At the r2SCAN+U level, spinel Ni2GeO4 shows a smallest energy separation to the next band among states near the valence band maximum of 0.03 eV, a minimum eigenvalue of the hole effective-mass tensor of 2.88 m_0, a hole effective mass in the heaviest direction of 2.88 m_0, an energy separation to the next band at the valence band maximum of 0.09 eV, an energy separation between the CBM and the opposite-spin conduction band edge of 0.00 eV and an abs(E_v↑ − E_v↓) of 0.00 eV.
According to DFT-r2SCAN, Al2Rh2Si (space group P-3m1) has a calculated bandgap energy of 0.00 eV.